Calculated properties

Calculations on Sr$_{5}$Ge$_{2}$Si [I4/mcm] with HSE yield a density of states within about 0.4 eV of the Fermi level of 0.340 states/eV per atom.

With r²SCAN, we obtain for Cu substituting for Ti in B2 TiRu [Pm-3m] (6.25% Cu) a density of states within about 0.4 eV of the Fermi level of 0.347 states/eV per atom.

Calculations on Se$_\text{Te}$ in kotulskite (PdTe) (substituted fraction x = 1/16) with HSE yield a density of states within about 0.4 eV of the Fermi level of 0.405 states/eV per atom.

Calculations on Fe$_\text{Co}$ (next to 4 Ge and 4 Si) in Co$_{2}$Ni$_{2}$Ge$_{3}$Si$_{5}$ [Cm] (25% Fe-doped) with SG4 yield a density of states within about 0.4 eV of the Fermi level of 0.302 states/eV per atom.

With r²SCAN, we obtain for v$_\text{O}^{0}$ in Sr$_{3}$MgO [Pm-3m] (40 atoms/cell) a density of states within about 0.4 eV of the Fermi level of 0.724 states/eV per atom.

Calculations on Te$_\text{P}$ in PuP [Fm-3m] (substituted fraction x = 1/16) with DFT-LDA yield a density of states within about 0.4 eV of the Fermi level of 2.965 states/eV per atom, a spin polarisation near the Fermi level of 92.39 %, a net spin moment of the cell of 78.21 μB and a largest spin moment on one atom of 4.470 μB.

With GGA-PBEsol, we obtain for Cd substituting for Zn in Zn3Ga5 [R-3m] (1 in 12) a density of states within about 0.4 eV of the Fermi level of 0.361 states/eV per atom.

Calculations on Sb$_\text{Ti}^{0}$ (14-fold site) in Ti$_{6}$CoSb$_{2}$ [P-62m] (27 atoms/cell) with MS1 yield a density of states within about 0.4 eV of the Fermi level of 0.821 states/eV per atom.

With DFT-LDA, we obtain for P$_\text{Se}$ in Sc$_{4}$SeTe$_{5}$ [C2/m] (substituted fraction x = 1/4) a density of states within about 0.4 eV of the Fermi level of 0.281 states/eV per atom.

Calculations on Zr$_{2}$InN MAX phase with MS-B86bl yield a density of states within about 0.4 eV of the Fermi level of 0.389 states/eV per atom.

Calculations on Cd$_\text{Mg}$ (next to 6 Ga and 6 Mg) in Mg$_{2}$Ga [P-62m] (substituted fraction x = 1/24) with WC yield a density of states within about 0.4 eV of the Fermi level of 0.395 states/eV per atom.

Calculations on AuCu$_{6}$Sn$_{5}$ [Pm] with r²SCAN yield a density of states within about 0.4 eV of the Fermi level of 0.351 states/eV per atom.